HSE06 hybrid DFT run on SrAlInS4 (#40) finished: computed band gap = 3.8 eV
PBE+D3(BJ) run on SrCaO2 (R-3m) finished: computed widest gap near the Fermi level = 3.441 eV, computed gap between filled and empty levels = 3.441 eV
DFT (PBEsol) run on hexagonal-diamond germanium, (10-10) slab, 3.5-Å-thick slab passivated with hydrogen finished: distance between the film's outermost nuclei other than H = 1.073 Å, shortest distance between two atoms other than H = 2.431 Å
HSE06 hybrid DFT run on thortveitite (scandium disilicate) (#12), (1 1 0) slab, 15.2 Å slab finished: electron affinity = 2.2 eV
PBE+D3 run on Na2AgCuI4 (P-42m) finished: bulk modulus = 20 GPa
PBE+D3 run on InGaAlP3 (#156), neutral Ga-on-In antisite defect (site 2 of 2), 36-atom supercell, referenced to the pure elements (remark: doubtful: it includes the strain energy of another functional's geometry) finished: defect formation energy = -0.5 eV
DFT-LDA run on Ta2Nb2AsP3 (#5), substitutional W impurity at the Ta site (site 2 of 2), 1 out of 8 finished: substitution energy = 1.0 eV
HSE06 hybrid DFT run on Sb2Se2Te (#166) finished: computed band gap = 0.4 eV
PET-MAD-S 1.6 (machine-learned potential) run on In3AlP3As (#39) finished: volume = 25 Å³/atom
DFT (PBEsol) run on Si2GeC (#8), (0 1 0) slab, 8.6 Å slab finished: work function = 4.6 eV
r2SCAN meta-GGA run on Y2ScAlN4 (#160), neutral Al monovacancy, 32-atom supercell, referenced to the pure elements finished: defect formation energy = 7.7 eV
PBE+D3(BJ) run on Al3Sb2As (P3m1), (11-20) surface, 8.6 Å film finished: computed band gap = 0.9 eV